Compound, Symmetry, Case, Theory, Remark, Work function [eV]
TaSn₂S₄Se₂, -, "Te atom occupying a S lattice site (next to 3 Sn) in a sheet, 1-in-12 replacement", vdW-DF2, doubtful, 5.7
Sr₂Sb(100) surface, No. 139, t_film = 12.4 Å, DFT-HSE06, -, 2.6
Ba₂MgAu, -, "(110) thin film, approximately 8 Å thick, indexed in the ordered unit cell, with Ag on the outermost Au sites", HSE03, -, 2.4
CaAuAl, P-62m, "(10-10) surface, 6.2 Å film", SOGGA, -, 2.8
Zr₄BTe₄(010) surface, No. 12, t_film = 7.5 Å, DFT-r2SCAN, -, 4.1
PdAuAg₄(010) surface, No. 12, t_film = 8.1 Å, DFT-PBEsol, -, 4.6
ZrNiSi₂(001) surface, No. 63, t_film = 13.4 Å, DFT-HSE06, -, 4.5
LaZnRhGe₂(100) surface, No. 119, t_film = 8.3 Å, DFT-HSE06, -, 3.6